crystal & case & theory & remark & quadrupole coupling C_Q of ¹⁷O [MHz] \\
\hline
InGaZnO$_{4}$ in the amorphous state & O atom (bonded to 2 In and 1 Ga; 2.57 Å from the defect) at interstitial H (charge -1; as H on metal; nearest metals Ga at 1.8 Å, In at 1.9 Å, Ga at 2.7 Å, Zn at 3.0 Å and In at 3.1 Å) & HSE06 on r²SCAN geometries & such values missed their lab check; a learned potential made the glass; usually not the lowest form at this charge & 6.02 \\